Relaxed structures from a DFT study of Mo on Zn's site in Zn4SeS3 (P-43m)

They can include metastable forms and reference structures, such as a clean host or a free molecule. Learned potentials proposed many of the starting structures, and made any amorphous part.

A periodic cell (MoS18Se6Zn23, charge +1, net moment 3 μB), relaxed in HSE06 with forces of up to 0.11 eV/Å left:
48
Lattice="-5.4591 -5.4591 5.4591 -5.4591 5.4591 5.4591 -5.4591 0 -10.9182" pbc="T T T"
Zn -6.868 -1.394 -9.495
Zn -6.971 1.333 -6.761
S -8.071 -2.768 -5.561
Se -5.444 -0.001 -5.46
Se -10.881 -5.393 -5.408
Se -10.911 -0.044 -5.449
S -8.227 2.741 -5.424
Zn -9.521 1.366 -4.057
Mo -9.511 -3.867 -4.025
Zn -6.803 -1.4 -4.049
S -10.883 2.744 -2.763
S -8.191 -0.043 -2.742
S -2.715 -0.007 -2.72
S -5.47 2.727 -2.739
S -11.053 -2.742 -2.612
Zn -12.222 1.338 -1.503
Zn -6.823 -4.039 -1.385
Zn -14.964 -1.388 -1.397
Zn -9.498 -1.4 -1.358
Zn -4.048 -1.394 -1.387
Zn -6.859 1.382 -1.411
Zn -9.52 4.061 -1.402
S -8.182 -2.747 0.004
Se -10.899 0.004 0.003
Se -5.462 -0.003 -0.002
S -8.176 2.739 -0.027
Zn -9.511 -4.064 1.415
Zn -12.293 -1.409 1.374
Zn -6.859 -1.393 1.397
Zn -9.488 1.408 1.394
Zn -4.093 1.406 1.407
Zn -6.853 4.056 1.399
S -5.464 -2.744 2.716
S -13.665 0.05 2.676
S -8.181 0 2.73
S -2.753 -0.008 2.729
S -10.892 2.724 2.73
S -5.461 2.746 2.76
Zn -6.882 -4.034 4.044
Zn -9.522 -1.401 4.04
Zn -4.078 -1.416 4.027
Zn -6.849 1.382 4.071
Se -10.919 -0.013 5.447
S -8.213 -2.743 5.455
S -8.16 2.739 5.462
Zn -6.918 -1.396 6.835
Zn -9.523 1.409 6.83
S -8.204 0.002 8.174

A periodic cell (MoS18Se6Zn23, charge -1, net moment 5 μB), relaxed in HSE06:
48
Lattice="-5.4591 -5.4591 5.4591 -5.4591 5.4591 5.4591 -5.4591 0 -10.9182" pbc="T T T"
Zn -6.901 1.377 -6.841
S -8.098 -2.637 -5.629
Se -5.45 -0.006 -5.464
S -8.222 2.717 -5.456
Se -10.86 -5.391 -5.403
Zn -6.885 -1.429 -4.074
Zn -9.524 1.389 -4.066
Zn -12.276 4.097 -4.092
Mo -9.279 -3.836 -3.803
S -10.91 2.718 -2.76
S -8.188 0.001 -2.737
S -2.708 -0.016 -2.726
S -5.423 2.68 -2.735
S -11.107 -2.632 -2.646
Zn -6.918 -4.05 -1.462
Zn -15.012 -1.362 -1.364
Zn -9.524 -1.443 -1.45
Zn -4.051 -1.405 -1.403
Zn -12.296 1.38 -1.437
Zn -6.862 1.392 -1.406
Zn -9.531 3.999 -1.37
S -8.193 -2.73 0.003
Se -10.909 -0.011 -0.006
Se -5.461 -0.008 -0.003
S -8.179 2.684 0.037
Zn -9.491 -4.092 1.388
Zn -12.28 -1.461 1.372
Zn -6.875 -1.399 1.396
Zn -9.534 1.374 1.414
Zn -4.065 1.42 1.382
Zn -6.843 4.057 1.386
S -5.486 -2.723 2.72
S -8.191 -0.006 2.743
S -2.738 0.019 2.68
S -10.908 2.733 2.727
S -5.456 2.733 2.733
S -13.542 -0.205 2.824
Zn -4.064 -1.376 4.004
Zn -6.829 -4.09 4.092
Zn -9.545 -1.399 4.056
Zn -6.853 1.401 4.065
S -8.205 -2.726 5.432
Se -10.929 0.022 5.445
Se -5.466 -0.017 5.451
S -8.18 2.736 5.461
Zn -6.928 -1.366 6.848
Zn -9.541 1.421 6.851
S -8.238 0.028 8.183

A periodic cell (MoS18Se6Zn23, charge -2, net moment 4 μB), relaxed in HSE06:
48
Lattice="-5.4591 -5.4591 5.4591 -5.4591 5.4591 5.4591 -5.4591 0 -10.9182" pbc="T T T"
Zn -6.825 -1.376 -9.506
Zn -6.907 1.371 -6.857
Zn -9.488 -1.421 -6.823
S -8.086 -2.689 -5.518
Se -5.384 0.038 -5.508
S -8.225 2.702 -5.471
Se -10.866 -5.392 -5.362
Zn -6.798 -1.368 -4.099
Zn -9.526 1.411 -4.037
Mo -9.358 -3.905 -3.689
S -8.127 0.059 -2.77
S -11.216 -2.631 -2.715
S -2.69 -0.037 -2.676
S -10.942 2.697 -2.716
S -5.421 2.683 -2.715
Zn -7.331 -3.702 -1.813
Zn -9.133 -1.884 -1.83
Zn -15.008 -1.357 -1.352
Zn -4.05 -1.422 -1.374
Zn -6.857 1.417 -1.381
Zn -9.494 3.981 -1.396
Zn -12.273 1.32 -1.342
Se -10.77 -0.134 -0.147
Se -5.46 -0.009 0.03
S -8.181 2.685 0.06
S -8.138 -2.685 0.226
Zn -12.183 -1.463 1.271
Zn -6.818 4.109 1.347
Zn -9.579 1.311 1.363
Zn -4.07 1.42 1.409
Zn -9.459 -4.087 1.452
Zn -6.841 -1.348 1.53
S -13.518 -0.306 2.728
S -2.766 -0.014 2.714
S -10.85 2.753 2.694
S -5.465 2.761 2.739
S -5.452 -2.727 2.796
S -8.209 0.042 2.801
Zn -6.846 -4.074 4.128
Zn -9.621 -1.335 4.096
Zn -6.859 1.437 4.088
S -8.258 -2.707 5.431
Se -11.057 0.128 5.353
Se -5.467 0.001 5.466
S -8.19 2.733 5.509
Zn -6.996 -1.32 6.824
Zn -9.624 1.378 6.825
S -8.271 0.058 8.197

A periodic cell (MoS18Se6Zn23, charge +4), relaxed in HSE06:
48
Lattice="-5.4591 -5.4591 5.4591 -5.4591 5.4591 5.4591 -5.4591 0 -10.9182" pbc="T T T"
Zn -7.013 1.242 -6.736
Se -5.448 0.011 -5.456
S -8.204 2.737 -5.466
Se -10.85 -5.394 -5.396
S -8.26 -2.807 -5.359
Se -10.896 0.017 -5.443
Mo -9.501 -4.071 -4.057
Zn -9.511 1.402 -4.048
Zn -6.727 -1.279 -3.882
S -10.796 -2.821 -2.806
S -8.182 0.041 -2.723
S -2.72 -0.01 -2.71
S -10.924 2.74 -2.742
S -5.453 2.725 -2.715
Zn -12.198 1.242 -1.545
Zn -4.047 -1.373 -1.372
Zn -6.831 1.418 -1.371
Zn -6.711 -3.899 -1.27
Zn -9.333 -1.279 -1.262
Zn -9.628 3.913 -1.256
S -8.19 -2.75 0.039
Se -10.896 0.019 0.011
Se -5.474 -0.015 0
S -8.157 2.738 0.007
Zn -12.167 -1.542 1.275
Zn -6.86 -1.376 1.41
Zn -9.443 1.404 1.423
Zn -4.145 1.412 1.382
Zn -6.862 4.091 1.405
Zn -9.507 -4.067 1.452
Zn -1.532 -1.507 1.499
S -5.455 -2.77 2.7
S -8.165 -0.002 2.743
S -2.761 0.004 2.703
S -13.714 0.076 2.657
S -10.866 2.727 2.724
S -5.487 2.749 2.74
Zn -6.991 -3.927 3.939
Zn -4.232 -1.3 3.918
Zn -3.966 3.95 3.928
Zn -9.516 -1.377 4.024
Zn -6.861 1.401 4.053
Se -10.927 -0.031 5.431
S -8.173 2.736 5.444
S -8.23 -2.755 5.459
Zn -7.011 -1.281 6.671
Zn -9.541 1.401 6.778
S -8.218 0.003 8.158

A periodic cell (MoS18Se6Zn23, charge -4, net moment 2 μB), relaxed in HSE06:
48
Lattice="-5.4591 -5.4591 5.4591 -5.4591 5.4591 5.4591 -5.4591 0 -10.9182" pbc="T T T"
Zn -6.736 -1.291 -9.497
Zn -6.866 1.289 -6.767
S -8.103 -2.729 -5.781
S -8.218 2.725 -5.485
Se -10.88 -0.03 -5.42
Se -10.748 -5.267 -5.297
Se -5.553 -0.125 -5.312
Zn -4.061 1.333 -4.082
Zn -9.478 1.452 -4.02
Mo -9.185 -3.676 -3.753
Zn -7.329 -1.839 -3.734
S -11.243 -2.742 -2.676
S -2.65 0.026 -2.665
S -8.12 0.238 -2.657
S -10.921 2.719 -2.734
Zn -7.366 -3.695 -1.911
Zn -9.202 -1.846 -1.899
Zn -12.241 1.278 -1.425
Zn -6.816 1.557 -1.358
Zn -3.96 -1.379 -1.346
Zn -14.988 -1.295 -1.312
Zn -9.568 4.05 -1.313
Se -10.783 -0.111 -0.094
Se -5.442 0.034 0.025
S -8.157 2.752 0.115
S -8.168 -2.711 0.187
Zn -12.257 -1.404 1.328
Zn -9.564 1.362 1.393
Zn -4.046 1.456 1.409
Zn -6.789 4.144 1.39
Zn -6.874 -1.363 1.453
S -10.833 -2.713 2.725
S -5.473 -2.721 2.715
S -2.762 0.013 2.689
S -13.627 -0.302 2.754
S -8.146 0.056 2.796
S -10.704 2.753 2.809
S -5.436 2.783 2.775
Zn -4.056 -1.42 4.004
Zn -6.768 -4.068 4.139
Zn -9.574 -1.303 4.077
Zn -6.805 1.424 4.129
S -8.237 -2.711 5.392
Se -11.009 0.123 5.368
S -8.103 2.774 5.544
Zn -6.937 -1.426 6.844
Zn -9.566 1.394 6.812
S -8.245 0.007 8.136

A periodic cell (MoS18Se6Zn23, charge -3, net moment 3 μB), relaxed in HSE06:
48
Lattice="-5.4591 -5.4591 5.4591 -5.4591 5.4591 5.4591 -5.4591 0 -10.9182" pbc="T T T"
Zn -6.76 -1.311 -9.51
Zn -6.847 1.324 -6.783
S -8.102 -2.7 -5.767
Se -10.897 -0.02 -5.459
S -8.217 2.724 -5.481
Se -10.783 -5.307 -5.342
Se -5.548 -0.115 -5.344
Zn -4.088 1.308 -4.059
Zn -9.494 1.422 -4.047
Mo -9.217 -3.723 -3.771
Zn -7.245 -1.877 -3.739
S -11.212 -2.69 -2.705
S -2.668 0 -2.682
S -8.167 0.111 -2.705
S -10.902 2.726 -2.748
Zn -7.331 -3.706 -1.815
Zn -9.214 -1.885 -1.772
Zn -3.984 -1.387 -1.355
Zn -12.237 1.301 -1.435
Zn -6.862 1.465 -1.395
Zn -14.988 -1.317 -1.346
Zn -9.559 4.055 -1.323
Se -10.801 -0.116 -0.106
Se -5.458 0.016 0.011
S -8.167 2.723 0.07
S -8.175 -2.732 0.218
Zn -12.252 -1.413 1.323
Zn -9.557 1.339 1.364
Zn -4.06 1.449 1.39
Zn -6.805 4.121 1.364
Zn -6.862 -1.358 1.466
S -10.88 -2.746 2.727
S -5.468 -2.725 2.715
S -13.609 -0.246 2.75
S -2.742 0.038 2.681
S -8.173 0.04 2.783
S -10.729 2.72 2.79
S -5.447 2.773 2.75
Zn -4.049 -1.393 3.981
Zn -6.795 -4.069 4.111
Zn -9.601 -1.326 4.066
Zn -6.832 1.43 4.096
S -8.244 -2.714 5.384
Se -11.027 0.115 5.357
S -8.125 2.762 5.524
Zn -6.956 -1.391 6.811
Zn -9.578 1.387 6.799
S -8.242 0.021 8.137

A periodic cell (MoS18Se6Zn23), relaxed in HSE06 with forces of up to 0.14 eV/Å left:
48
Lattice="-5.4591 -5.4591 5.4591 -5.4591 5.4591 5.4591 -5.4591 0 -10.9182" pbc="T T T"
Zn -6.866 1.394 -6.86
S -8.159 -2.716 -5.484
Se -5.44 -0.001 -5.482
S -8.185 2.722 -5.463
Mo -9.493 -4.052 -4.056
Zn -6.832 -1.388 -4.075
Zn -9.512 1.381 -4.072
S -10.922 -2.717 -2.722
S -8.179 -0.007 -2.74
S -2.722 -0.015 -2.743
S -10.902 2.723 -2.746
S -5.442 2.709 -2.737
Zn -6.833 -4.069 -1.393
Zn -9.511 -1.391 -1.394
Zn -4.055 -1.407 -1.41
Zn -12.297 1.394 -1.427
Zn -6.847 1.385 -1.408
Zn -9.5 4.036 -1.4
S -8.176 -2.737 -0.011
Se -10.915 -0.001 -0.003
Se -5.449 -0.012 -0.009
S -8.176 2.707 -0.005
Zn -9.503 -4.07 1.384
Zn -12.294 -1.424 1.393
Zn -6.851 -1.405 1.389
Zn -9.515 1.389 1.398
Zn -4.053 1.391 1.381
Zn -6.85 4.047 1.389
S -5.456 -2.738 2.717
S -13.617 -0.02 2.734
S -8.182 -0.011 2.721
S -2.719 -0.005 2.709
S -10.911 2.723 2.722
S -5.455 2.712 2.715
Zn -6.863 -4.068 4.04
Zn -9.512 -1.407 4.049
Zn -4.05 -1.397 4.032
Zn -4.058 4.037 4.041
Zn -6.851 1.384 4.053
S -8.183 -2.736 5.445
Se -5.452 -0.016 5.448
S -8.187 2.713 5.444
Se -5.464 5.439 5.435
Se -10.905 -0.017 5.458
Zn -6.86 4.038 6.843
Zn -6.866 -1.397 6.851
Zn -9.517 1.392 6.854
S -8.189 -0.006 8.183

A periodic cell (MoS18Se6Zn23, net moment 4 μB), relaxed in HSE06 with forces of up to 0.12 eV/Å left:
48
Lattice="-5.4591 -5.4591 5.4591 -5.4591 5.4591 5.4591 -5.4591 0 -10.9182" pbc="T T T"
Zn -6.846 -1.39 -9.524
Zn -6.898 1.379 -6.832
S -8.118 -2.687 -5.599
Se -10.911 -5.416 -5.465
Se -5.436 -0.014 -5.483
S -8.206 2.727 -5.45
Zn -6.836 -1.409 -4.098
Zn -9.509 1.376 -4.07
Mo -9.442 -3.994 -4.004
S -10.886 2.729 -2.768
S -11.038 -2.699 -2.691
S -8.187 -0.042 -2.748
S -2.719 -0.023 -2.748
S -5.426 2.686 -2.737
Zn -12.262 1.385 -1.45
Zn -6.828 -4.08 -1.388
Zn -14.965 -1.386 -1.399
Zn -9.539 -1.415 -1.406
Zn -4.051 -1.407 -1.406
Zn -6.858 1.373 -1.421
Zn -9.498 4.01 -1.384
S -8.182 -2.738 -0.023
Se -10.911 -0.015 0.001
Se -5.459 -0.011 -0.017
S -8.166 2.688 0.016
Zn -9.495 -4.082 1.378
Zn -12.278 -1.451 1.393
Zn -6.863 -1.399 1.38
Zn -9.517 1.383 1.405
Zn -4.065 1.403 1.377
Zn -6.84 4.037 1.395
S -5.467 -2.732 2.704
S -8.189 -0.012 2.722
S -2.728 0.016 2.697
S -10.916 2.723 2.724
S -5.443 2.721 2.741
S -13.553 -0.117 2.798
Zn -6.87 -4.051 4.03
Zn -9.518 -1.412 4.045
Zn -4.067 -1.383 4.008
Zn -6.849 1.382 4.057
S -8.192 -2.739 5.441
Se -10.898 -0.018 5.462
Se -5.453 -0.017 5.451
S -8.169 2.727 5.451
Zn -6.896 -1.382 6.837
Zn -9.515 1.407 6.85
S -8.194 0.02 8.184

A periodic cell (MoS18Se6Zn23, net moment 2 μB), relaxed in HSE06:
48
Lattice="-5.4591 -5.4591 5.4591 -5.4591 5.4591 5.4591 -5.4591 0 -10.9182" pbc="T T T"
Zn -6.946 1.34 -6.786
Zn -9.524 4.067 -6.84
S -8.04 -2.725 -5.605
Se -10.902 -0.065 -5.462
Se -5.433 -0.012 -5.472
Se -10.862 -5.405 -5.422
S -8.221 2.724 -5.428
Zn -6.806 -1.421 -4.076
Zn -9.511 1.352 -4.065
Zn -12.278 4.069 -4.079
Mo -9.498 -3.797 -4.043
S -10.87 2.724 -2.775
S -8.184 -0.06 -2.745
S -2.717 -0.021 -2.74
S -5.468 2.717 -2.749
S -11.06 -2.717 -2.594
Zn -12.23 1.343 -1.499
Zn -9.516 -1.418 -1.367
Zn -4.041 -1.415 -1.402
Zn -6.858 1.368 -1.423
Zn -9.491 4.067 -1.437
S -8.169 -2.755 -0.006
Se -10.907 -0.007 0.008
Se -5.45 -0.013 -0.013
S -8.177 2.719 -0.029
Zn -9.509 -4.067 1.395
Zn -12.337 -1.391 1.401
Zn -6.85 -1.41 1.386
Zn -9.5 1.398 1.389
Zn -4.063 1.399 1.389
Zn -6.848 4.038 1.386
S -5.461 -2.753 2.708
S -13.674 0.048 2.681
S -8.175 -0.012 2.72
S -2.732 -0.015 2.7
S -10.898 2.708 2.733
S -5.452 2.722 2.739
Zn -9.518 -1.416 4.036
Zn -4.047 -1.425 4.008
Zn -12.308 1.36 4.046
Zn -6.843 -4.097 4.054
Zn -6.836 1.366 4.064
S -8.194 -2.753 5.432
Se -10.903 -0.021 5.451
S -8.155 2.723 5.452
Zn -6.9 -1.421 6.847
Zn -9.508 1.4 6.838
S -8.2 -0.014 8.17

A periodic cell (MoS18Se6Zn23, net moment 4 μB), relaxed in HSE06 with forces of up to 0.12 eV/Å left:
48
Lattice="-5.4591 -5.4591 5.4591 -5.4591 5.4591 5.4591 -5.4591 0 -10.9182" pbc="T T T"
Zn -6.971 1.341 -6.771
S -8.016 -2.728 -5.629
Se -10.898 -0.074 -5.456
Se -5.454 -0.012 -5.473
S -8.233 2.749 -5.425
Zn -6.814 -1.436 -4.068
Zn -9.512 1.359 -4.069
Mo -9.454 -3.799 -4.008
S -8.189 -0.058 -2.751
S -2.74 -0.02 -2.77
S -10.864 2.749 -2.787
S -5.461 2.71 -2.749
S -11.079 -2.723 -2.575
Zn -12.206 1.341 -1.519
Zn -6.821 -4.065 -1.379
Zn -9.512 -1.433 -1.377
Zn -4.032 -1.412 -1.403
Zn -6.86 1.367 -1.427
Zn -9.495 4.064 -1.41
S -8.17 -2.746 0.005
Se -10.896 -0.004 0
Se -5.449 -0.014 -0.021
S -8.175 2.707 -0.021
Zn -9.521 -4.068 1.379
Zn -12.313 -1.393 1.397
Zn -6.851 -1.397 1.388
Zn -9.498 1.394 1.396
Zn -4.063 1.396 1.381
Zn -6.848 4.037 1.388
S -5.468 -2.747 2.701
S -8.176 -0.011 2.729
S -2.738 -0.014 2.703
S -10.889 2.711 2.737
S -5.452 2.71 2.731
S -13.595 0.01 2.762
Zn -6.883 -4.08 4.012
Zn -9.528 -1.409 4.039
Zn -4.047 -1.437 4.006
Zn -6.832 1.365 4.07
Se -5.47 -5.408 5.427
S -8.201 -2.75 5.423
Se -10.893 -0.016 5.472
S -8.162 2.714 5.455
Zn -6.901 -1.437 6.848
Zn -6.832 4.081 6.825
Zn -9.504 1.397 6.851
S -8.188 -0.016 8.173
Zn -9.539 -1.382 9.523

A periodic cell (MoS18Se6Zn23, charge -1, net moment 3 μB), relaxed in HSE06 with forces of up to 0.11 eV/Å left:
48
Lattice="-5.4591 -5.4591 5.4591 -5.4591 5.4591 5.4591 -5.4591 0 -10.9182" pbc="T T T"
Zn -6.848 -1.396 -9.509
Zn -6.931 1.373 -6.882
Zn -9.517 -1.45 -6.774
Zn -9.568 4.104 -6.804
Se -5.369 0.053 -5.557
S -8.222 2.699 -5.481
S -8.139 -2.763 -5.382
Se -10.873 -5.39 -5.336
Zn -6.755 -1.335 -4.106
Zn -9.535 1.402 -4.033
Mo -9.373 -3.892 -3.628
S -11.201 -2.594 -2.755
S -8.111 0.05 -2.782
S -2.694 -0.038 -2.683
S -10.953 2.697 -2.698
S -5.422 2.683 -2.725
Zn -7.255 -3.721 -1.753
Zn -9.129 -1.834 -1.779
Zn -4.049 -1.419 -1.374
Zn -6.843 1.408 -1.377
Zn -9.469 3.991 -1.435
Zn -12.279 1.299 -1.329
Se -10.741 -0.136 -0.169
Se -5.458 -0.016 0.031
S -8.177 2.711 0.024
S -8.127 -2.69 0.212
Zn -12.136 -1.505 1.22
Zn -9.559 1.323 1.343
Zn -6.813 4.118 1.343
Zn -4.082 1.403 1.429
Zn -9.455 -4.09 1.451
Zn -6.828 -1.351 1.537
S -13.484 -0.254 2.639
S -10.852 2.762 2.675
S -5.469 2.765 2.737
S -5.458 -2.742 2.815
S -2.78 -0.054 2.751
S -8.209 0.043 2.786
Zn -6.864 -4.082 4.139
Zn -9.619 -1.331 4.086
Zn -6.867 1.442 4.073
Se -11.06 0.136 5.339
S -8.278 -2.718 5.437
Se -5.48 0.008 5.472
S -8.197 2.727 5.505
Zn -7.05 -1.287 6.789
Zn -9.633 1.388 6.824
S -8.286 0.066 8.214

A periodic cell (MoS18Se6Zn23, charge +1, net moment 1 μB), relaxed in HSE06 with forces of up to 0.16 eV/Å left:
48
Lattice="-5.4591 -5.4591 5.4591 -5.4591 5.4591 5.4591 -5.4591 0 -10.9182" pbc="T T T"
Zn -6.89 1.369 -6.838
S -8.185 -2.714 -5.454
Se -5.446 0.009 -5.466
S -8.19 2.728 -5.466
Zn -9.519 1.392 -4.061
Mo -9.48 -4.044 -4.028
Zn -6.825 -1.364 -4.035
S -10.91 -2.716 -2.734
S -8.184 0.009 -2.73
S -2.716 -0.004 -2.717
S -10.923 2.729 -2.734
S -5.452 2.72 -2.728
Zn -6.821 -4.021 -1.372
Zn -9.486 -1.37 -1.373
Zn -4.058 -1.392 -1.391
Zn -12.296 1.369 -1.436
Zn -6.849 1.399 -1.392
Zn -9.54 4.017 -1.365
S -8.189 -2.733 0.003
Se -16.367 -0.001 0.016
Se -10.918 0.007 0
Se -5.46 -0.003 0.002
S -8.18 2.727 0.003
Zn -9.503 -4.064 1.412
Zn -12.275 -1.444 1.371
Zn -6.86 -1.392 1.399
Zn -1.431 -1.42 1.415
Zn -9.507 1.4 1.405
Zn -4.077 1.403 1.396
Zn -6.858 4.064 1.402
S -5.461 -2.738 2.72
S -13.638 -0.024 2.729
S -8.187 -0.001 2.729
S -2.735 0.001 2.725
S -10.908 2.735 2.725
S -5.464 2.733 2.734
Zn -6.882 -4.027 4.041
Zn -9.517 -1.394 4.049
Zn -4.096 -1.379 4.025
Zn -4.047 4.042 4.033
Zn -6.863 1.398 4.056
Se -10.923 -0.009 5.45
S -8.199 -2.733 5.459
Se -5.459 0.003 5.458
S -8.186 2.729 5.455
Zn -6.892 -1.377 6.826
Zn -9.528 1.401 6.84
S -8.198 0.002 8.181

A periodic cell (MoS18Se6Zn23, charge +4), relaxed in DD-RSH-CAM with forces of up to 0.14 eV/Å left:
48
Lattice="-5.4591 -5.4591 5.4591 -5.4591 5.4591 5.4591 -5.4591 0 -10.9182" pbc="T T T"
Zn -7.008 1.261 -6.744
Se -5.453 0.016 -5.461
S -8.205 2.749 -5.463
Se -10.843 -5.381 -5.388
S -8.268 -2.811 -5.352
Se -10.891 0.011 -5.438
Mo -9.501 -4.066 -4.055
Zn -9.512 1.409 -4.049
Zn -6.731 -1.282 -3.891
S -10.79 -2.822 -2.813
S -8.186 0.039 -2.726
S -2.719 -0.012 -2.707
S -5.456 2.724 -2.712
S -10.924 2.751 -2.745
Zn -12.204 1.26 -1.54
Zn -4.049 -1.381 -1.376
Zn -6.832 1.411 -1.372
Zn -6.716 -3.903 -1.278
Zn -9.34 -1.282 -1.264
Zn -9.622 3.924 -1.261
S -8.196 -2.757 0.038
Se -10.899 0.024 0.008
Se -5.477 -0.025 -0.001
S -8.156 2.738 0.004
Zn -12.168 -1.531 1.285
Zn -6.859 -1.39 1.411
Zn -9.437 1.397 1.421
Zn -4.152 1.409 1.383
Zn -6.862 4.089 1.406
Zn -9.511 -4.072 1.456
Zn -1.532 -1.496 1.49
S -13.721 0.089 2.649
S -5.448 -2.778 2.702
S -8.161 -0.01 2.745
S -2.76 0.01 2.704
S -10.867 2.722 2.715
S -5.489 2.749 2.744
Zn -6.986 -3.932 3.946
Zn -4.224 -1.305 3.921
Zn -9.512 -1.384 4.029
Zn -6.857 1.392 4.056
Se -10.93 -0.035 5.426
S -8.17 2.734 5.441
S -8.228 -2.76 5.468
Zn -7.001 -1.289 6.685
Zn -9.539 1.396 6.771
S -8.216 0.008 8.16
Zn -9.431 -1.5 9.39

A periodic cell (MoS18Se6Zn23, charge +3, net moment 1 μB), relaxed in DD-RSH-CAM with forces of up to 0.19 eV/Å left:
48
Lattice="-5.4591 -5.4591 5.4591 -5.4591 5.4591 5.4591 -5.4591 0 -10.9182" pbc="T T T"
Zn -6.966 1.297 -6.774
Se -10.91 0.015 -5.45
Se -5.454 0.013 -5.457
S -8.199 2.743 -5.465
Se -10.848 -5.434 -5.392
S -8.248 -2.746 -5.391
Zn -9.516 1.395 -4.053
Mo -9.482 -4.062 -4.043
Zn -6.777 -1.324 -3.947
S -10.821 -2.756 -2.796
S -8.183 0.028 -2.726
S -2.715 -0.013 -2.705
S -10.926 2.748 -2.741
S -5.458 2.725 -2.72
Zn -12.233 1.293 -1.508
Zn -4.057 -1.384 -1.378
Zn -6.837 1.408 -1.377
Zn -6.751 -3.941 -1.309
Zn -9.399 -1.338 -1.324
Zn -9.589 3.973 -1.308
S -8.193 -2.751 0.029
Se -10.9 0.01 -0.006
Se -5.469 -0.012 0.003
S -8.168 2.74 -0.002
Zn -12.212 -1.488 1.318
Zn -9.509 -4.069 1.444
Zn -6.859 -1.387 1.405
Zn -9.464 1.399 1.405
Zn -4.127 1.408 1.397
Zn -6.86 4.077 1.404
Zn -1.494 -1.454 1.466
S -5.453 -2.765 2.707
S -13.7 0.013 2.675
S -8.175 -0.005 2.733
S -2.759 0.005 2.724
S -10.881 2.725 2.716
S -5.479 2.75 2.747
Zn -6.953 -3.958 3.977
Zn -9.512 -1.389 4.034
Zn -4.174 -1.348 3.981
Zn -6.869 1.399 4.049
Se -10.927 -0.028 5.433
S -8.171 2.74 5.449
S -8.22 -2.752 5.467
Zn -6.943 -1.341 6.742
Zn -9.531 1.4 6.793
S -8.204 0.002 8.159
Zn -9.46 -1.455 9.434

A periodic cell (MoS18Se6Zn23, charge +2, net moment 2 μB), relaxed in DD-RSH-CAM with forces of up to 0.43 eV/Å left:
48
Lattice="-5.4591 -5.4591 5.4591 -5.4591 5.4591 5.4591 -5.4591 0 -10.9182" pbc="T T T"
Zn -6.916 1.334 -6.812
Se -10.911 0.008 -5.457
Se -5.454 0.001 -5.456
S -8.192 2.733 -5.468
Se -10.886 -5.423 -5.427
S -8.203 -2.748 -5.438
Mo -9.5 -4.054 -4.054
Zn -9.515 1.395 -4.059
Zn -6.805 -1.351 -3.986
S -10.89 -2.754 -2.753
S -8.187 0.013 -2.727
S -2.718 -0.003 -2.711
S -10.922 2.734 -2.736
S -5.462 2.729 -2.723
Zn -12.271 1.333 -1.465
Zn -4.055 -1.387 -1.385
Zn -6.846 1.403 -1.384
Zn -6.794 -3.991 -1.344
Zn -9.445 -1.357 -1.347
Zn -9.565 3.998 -1.341
S -8.194 -2.743 0.015
Se -10.911 0.004 -0.003
Se -5.467 -0.008 0.002
S -8.175 2.737 -0.001
Zn -12.254 -1.461 1.346
Zn -9.513 -4.065 1.431
Zn -6.86 -1.392 1.402
Zn -1.446 -1.432 1.438
Zn -9.486 1.399 1.404
Zn -4.099 1.404 1.397
Zn -6.859 4.073 1.405
S -5.455 -2.751 2.713
S -13.664 0.023 2.708
S -8.178 -0.002 2.731
S -2.742 -0.002 2.724
S -10.896 2.728 2.724
S -5.467 2.745 2.742
Zn -6.903 -4.003 4.021
Zn -9.515 -1.389 4.044
Zn -4.138 -1.361 3.999
Zn -6.862 1.401 4.053
Se -10.922 -0.015 5.446
S -8.209 -2.742 5.46
S -8.172 2.74 5.454
Zn -6.914 -1.36 6.778
Zn -9.523 1.401 6.816
S -8.196 -0.005 8.171
Zn -9.482 -1.431 9.474

A periodic cell (MoS18Se6Zn23, charge +1, net moment 3 μB), relaxed in DD-RSH-CAM:
48
Lattice="-5.4591 -5.4591 5.4591 -5.4591 5.4591 5.4591 -5.4591 0 -10.9182" pbc="T T T"
Zn -6.866 -1.39 -9.497
Zn -6.979 1.328 -6.751
S -8.058 -2.768 -5.573
Se -5.444 0 -5.458
Se -10.876 -5.389 -5.405
Se -10.908 -0.054 -5.447
S -8.232 2.746 -5.419
Zn -9.521 1.362 -4.057
Mo -9.509 -3.843 -4.028
Zn -6.798 -1.404 -4.049
S -10.879 2.749 -2.768
S -8.193 -0.052 -2.743
S -2.715 -0.009 -2.718
S -5.476 2.728 -2.737
S -11.061 -2.744 -2.599
Zn -12.212 1.331 -1.513
Zn -6.825 -4.039 -1.385
Zn -14.965 -1.385 -1.397
Zn -9.501 -1.403 -1.353
Zn -4.047 -1.394 -1.384
Zn -6.862 1.377 -1.414
Zn -9.519 4.066 -1.403
S -8.182 -2.75 0.008
Se -10.897 0.005 0.004
Se -5.463 -0.002 -0.002
S -8.174 2.741 -0.029
Zn -9.512 -4.063 1.421
Zn -12.296 -1.403 1.375
Zn -6.859 -1.393 1.396
Zn -9.484 1.411 1.393
Zn -4.095 1.408 1.408
Zn -6.853 4.056 1.399
S -5.466 -2.749 2.712
S -8.18 0.001 2.73
S -2.755 -0.008 2.728
S -13.674 0.061 2.671
S -10.888 2.722 2.734
S -5.463 2.747 2.763
Zn -6.881 -4.037 4.045
Zn -9.524 -1.4 4.038
Zn -4.077 -1.421 4.022
Zn -6.844 1.376 4.074
Se -10.92 -0.013 5.445
S -8.217 -2.745 5.452
S -8.155 2.739 5.461
Zn -6.921 -1.403 6.836
Zn -9.522 1.409 6.824
S -8.205 0.002 8.171
